{"formula": "B3C6N2P", "sg": "P1", "xc": "GGA-PBE", "remark": "doubtful: it includes the strain energy of another functional's geometry", "energy of mixing from BC2N and BC2P in the Pmm2 structure [meV/atom]": 109.3}